DFT results

Zn(C2H5)F* dissociation to Zn(C2H5)* + F* at the (110) surface of molybdenum | r2SCAN+rVV10//rev-vdW-DF2 (remark: this method puts whole depositions too far uphill) | reaction energy at infinite separation of the adsorbed species: -0.39 eV
CH3NHCH* dissociation to CH3NHC* + H* at the (10-11) surface of ruthenium | RPBE//rev-vdW-DF2 (remark: not checked against measurements) | reaction energy at infinite separation of the adsorbed species: -0.58 eV